DFT results

| compound | case | functional | remark | result |
|---|---|---|---|---|
| α-cristobalite SiO2(101) surface with a single-silanol density of 4.9 nm⁻² | reaction O-H* + HfBr4 → O-HfBr3* + HBr (first ligand exchange), cell cross-section 1.63 nm² parallel to the surface | transition-state theory on ωB97M-V//r2SCAN+rVV10 | r2SCAN+rVV10 missed its lab check on barriers; a lower path may exist | log10 of the surface reaction rate constant in s⁻¹, starting from the adsorbed state, at 400 °C 7.3 |
| otherwise uncovered silicon (001) surface with 2×1 periodicity | reaction AsHC(CH3)3* → AsH* + H* + CH2C(CH3)2(g) (β-hydride elimination; the group's β H atom goes to a surface Si atom that is two bonds from its site) at the two atoms of one dimer (Si-AsHC(CH3)3 and Si-H), cell cross-section 2.36 nm² parallel to the surface | transition-state theory on rev-vdW-DF2//r2SCAN+rVV10 | not checked against measurements; a bare dimer is flat rather than buckled in some state | log10 k (k in s⁻¹) at 400 °C 2.1; log10 k (k in s⁻¹) at 600 °C 4.6; log10 k (k in s⁻¹) at 800 °C 6.2; log10 k (k in s⁻¹) at 1000 °C 7.4 |
| otherwise H-covered Si(001)-2×1, with its top three layers of Ge | reaction Cl* + H* → HCl(g) (recombinative desorption) with one atom from each of two neighbouring top atoms that aren't dimerised (GeH-Cl and GeH-H), cell cross-section 2.36 nm² parallel to the surface | transition-state theory on HSE06-D3(BJ)//r2SCAN+rVV10 | r2SCAN+rVV10 missed its lab check on barriers; a lower path may exist | log10 k (k in s⁻¹) at 400 °C -1.0; log10 k (k in s⁻¹) at 600 °C 2.3; log10 k (k in s⁻¹) at 800 °C 4.4; log10 k (k in s⁻¹) at 1000 °C 5.8 |